First-principles data

Q: What does rev-vdW-DF2 give for V2CrS4Se2 (P3m1) (+1.5% biaxial strain in the (0001) plane)?
A: The net moment is 0.16 μB/atom.

Q: What does DFT-r2SCAN give for tetragonal LaCuV2O7Cl (P4/mmm)?
A: The net moment is 0.08 μB/atom.

Task: estimate the DFT-PBEsol result for tetragonal Mn2GeSn (P4/mmm) (fixed Mn2GeAl cell).
Answer: net moment 0.36 μB/atom

Task: estimate the HISS result for cubic Sc-Mn compound ScMn2 (Fd-3m) (fixed ScOs2 cell).
Answer: net moment 2.06 μB/atom

Task: estimate the DFT-PBEsol result for tetragonal Fe-Co-Pd-Ni compound Fe7Co3PdNi3 (P4mm).
Answer: net moment 1.82 μB/atom

Q: What does DFT-r2SCAN give for orthorhombic Cr-Au compound CrAu2 (Pnma) (P = 6 GPa)?
A: The net moment is 0.00 μB/atom.

Task: estimate the DFT-PBEsol result for ZrRuCoGe (F-43m).
Answer: net moment 0.25 μB/atom

Task: estimate the DFT-PBEsol result for Ni8Al (I4/mmm).
Answer: net moment 0.32 μB/atom

Task: estimate the PBE0-1/3 result for monoclinic NiB2O4 (C2/c) (spin-parallel state).
Answer: net moment 0.29 μB/atom

Task: estimate the WC result for MnPtNiGa (F-43m) (at 4 GPa).
Answer: net moment 1.01 μB/atom

Task: estimate the DFT-PBEsol result for orthorhombic Fe-Mo-Co compound Fe9Mo3Co2 (Amm2) (P = 15 GPa).
Answer: net moment 1.32 μB/atom

Task: estimate the DFT-PBEsol result for monoclinic Cu2MnSiS3Se (Cm) (P = 2.5 GPa).
Answer: net moment 0.62 μB/atom